DFT results

Q: What does MS0 give for half-Heusler TiNiGe [F-43m]?
A: The volume is 15 Å³/atom.